## Te adatom on free-standing monolayer GaTe
r2SCAN+rVV10 results
remark: such values missed their lab check
transition level ε(+/0) measured from the VBM: -0.11 eV
transition level ε(+/0) measured down from the CBM: 1.96 eV
(+1/0) transition level referenced to vacuum: -5.65 eV
transition level ε(0/-) measured from the VBM: 2.07 eV
transition level ε(0/-) measured down from the CBM: -0.22 eV
(0/-1) transition level referenced to vacuum: -3.47 eV

## gaseous MoCp2Br, name: bromobis(cyclopentadienyl)molybdenum
binary-encounter-Bethe (BEB) theory on Hartree-Fock orbitals with an ωB97M-V threshold results
remark: not checked against measurements; its ionization threshold is unsure; Hartree-Fock's electronic state may differ from DFT's
k_ion (Maxwellian electrons, kBT = 2 eV): 2.2e-15 m³/s
k_ion (Maxwellian electrons, kBT = 3 eV): 1.2e-14 m³/s
k_ion (Maxwellian electrons, kBT = 5 eV): 5.7e-14 m³/s
k_ion (Maxwellian electrons, kBT = 10 eV): 2.5e-13 m³/s

## the reaction CH3CH2C* → CH3CHC* + H* on Mo(110)
r2SCAN+rVV10//rev-vdW-DF2 results
remark: the same calculation in rev-vdW-DF2 missed its lab check
forward activation barrier from the adsorbed reactant: 0.42 eV

## the gas-phase reaction GeCl3(NEtMe) → GeHCl3 + MeN=CHMe
CCSD(T)//PBE0-D3(BJ) results
remark: not checked against measurements
single-step barrier height in enthalpy at 298 K: 281.6 kJ mol⁻¹

## Ir(111), with a quarter layer of O in fcc hollows (2×2), etch step HCl(g) → Cl (on 1 Ir) + H (on 1 O) (HCl splitting its H-Cl bond, starting over Ir and O), 1.02 nm² supercell
r2SCAN+rVV10 results
ZPE contribution to the adsorption energy of the unreacted adsorbed state: 0.05 eV
zero-point energy correction to the reaction energy, from separated reactants to product: 0.14 eV

## bare Ru(0001) surface, reaction CoCp(CO)2 → Co(C5H5)(CO)* + CO* (CoCp(CO)2 = dicarbonyl(cyclopentadienyl)cobalt) at a full inhibitor layer of acetylacetone (enol) (bound by Hacac → C5H7O2* + ½ H2; 2.5 per nm²), surface cell area 1.57 nm²
optB88-vdW//r2SCAN+rVV10 results
remark: not checked against measurements; its electronic state is in doubt; the inhibitors move aside, over an unknown barrier; the top may be a constrained point on the way into the layer
ΔETS (vs. separated reactants): 0.07 eV

## amorphous In-Ga oxide (In:Ga = 1:2), In atom (bonded to 6 O; 2.69 Å from the defect) at interstitial H (charge -1; as H on metal; nearest metals Ga at 1.8 Å, In at 1.9 Å, In at 2.7 Å, Ga at 2.9 Å and Ga at 3.4 Å)
r²SCAN results
remark: not checked against measurements; a learned potential made the glass; usually not the lowest form at this charge; without the cell's charged background, about 0.2 eV higher per unit of positive charge; with the core hole its sign may differ
initial-state indium 1s core-electron binding energy minus its mean value in the film without defects: -0.68 eV
initial-state ΔBE(In 1s) vs. the same atom without the defect: -0.09 eV

## m-zirconia, La dopant on a Zr site (La_Zr), global-minimum configuration found for each charge state
HSE06 results
remark: it may have changed its form; not checked against measurements
ΔE_form (-2% biaxial strain, (001) plane, q = -1, EF at VBM): 498 meV

## non-crystalline In–Ga–Zn oxide with [In]:[Ga]:[Zn] = 2:3:1, In atom (neighbours O at 2.10, 2.12, 2.22, 2.25 and 2.64 Å; H at 1.79 Å; nearest metal Ga at 3.25 Å; 1.79 Å from the defect) at interstitial H (charge -1; as H on metal; nearest metals In at 1.8 Å, Ga at 1.8 Å, Zn at 2.8 Å, Ga at 3.0 Å and In at 3.1 Å)
LAK on r2SCAN geometries results
remark: such values missed their lab check, which had only other elements; a learned potential made the glass; usually not the lowest form at this charge
C_Q(¹¹⁵In): -293 MHz
electric-field-gradient (EFG) asymmetry η: 0.17

## amorphous InGaZnO4, O atom (bonded to 1 Ga and 2 Zn; 2.77 Å from the defect) at an O vacancy (charge +2; the missing O was bonded to 2 Ga and 1 Zn; nearest metals Ga at 2.1 Å, Zn at 2.2 Å, Ga at 2.6 Å, Zn at 3.0 Å and In at 3.2 Å)
LAK on r2SCAN geometries results
remark: such values missed their lab check; a learned potential made the glass
¹⁷O NMR quadrupolar coupling parameter C_Q: 5.08 MHz

## polar o-ZrO2 with 3.12% of the cations replaced by Sr and 1.56% of the O sites left vacant as compensation, (111) film, +3% biaxial strain, one Zr31SrO63 SQS, lowest-barrier unconstrained switching path found, 32 f.u.
HSE06 on r2SCAN+rVV10 geometries results
remark: not checked against measurements
ferroelectric switching barrier: 8.5 meV per formula unit

## (101) surface of α-cristobalite SiO2 with 4.9 F/nm², reaction Si* + F* + CF3COOH(g) → Si(CF3COO)* + HF(g) at a top Si atom (originally bonded to 3 O and 1 F), 1.63 nm² supercell
r2SCAN+rVV10 results
remark: not checked against measurements
energy of reaction for ligand uptake: 0.55 eV

## amorphous In-Ga-Zn oxide (In:Ga:Zn = 2:1:1), Ga atom (bonded to 4 O at 1.80 to 1.93 Å) (the lower in coupling of 2 such), defect-free, quenched sample 5
r2SCAN with semicore states results
remark: such values missed their lab check; a learned potential made the glass
nuclear quadrupole coupling constant C_Q of ⁷¹Ga: -20.2 MHz

## Ruddlesden-Popper Ba2ZrO4, (001) film at +2% biaxial strain, space group P42/ncm
DD-PBE0 on r2SCAN+rVV10 geometries results
remark: not checked against measurements
computed VBM–CBM gap: 5.0 eV

## the gas-phase dissociation MeCp → C5H4 (SMILES [C]1C=CC=C1) + CH3, parent molecule: methylcyclopentadienyl radical
ωB97M-V//ωB97X-D3(BJ) results
remark: not checked against measurements
ΔE_diss(0 K): 4.54 eV

## tetragonal LaNi2Si2 (space group #139), r2SCAN-relaxed structure
HSE06 results
ρ₀λ product along a (constant mean free path approximation): 12.6 ×10⁻¹⁶ Ω m²
ρ₀λ product along c (constant mean free path approximation): 9.72 ×10⁻¹⁶ Ω m²
product of bulk resistivity and electron mean free path ρ0λ (constant λ, conductivity averaged over directions): 11.4 ×10⁻¹⁶ Ω m²